{"compound": "low-density a-InGaZnO4 model with ρ = 5.24 g·cm⁻³", "system": "In atom (neighbours O at 2.12, 2.12, 2.15, 2.16 and 2.23 Å; nearest metal Zn at 3.19 Å; 3.91 Å from the defect) at an O vacancy holding one H (charge 0; as H on metal; the missing O was bonded to 1 In and 2 Zn; nearest metals Zn at 1.8 Å, In at 1.9 Å, Zn at 2.1 Å, Zn at 2.5 Å and Zn at 3.2 Å)", "method": "LAK on r2SCAN geometries", "remark": "not checked against measurements; a learned potential made the glass; the isotropic part lacks core polarization; this form is never the stable one in HSE06", "isotropic ¹¹⁵In HFCC [MHz]": 56.4, "smallest-magnitude principal value of the ¹¹⁵In hyperfine tensor [MHz]": 54.4, "principal value of A(¹¹⁵In) with the second-largest magnitude [MHz]": 54.6, "principal ¹¹⁵In hyperfine coupling constant of greatest magnitude [MHz]": 60.1}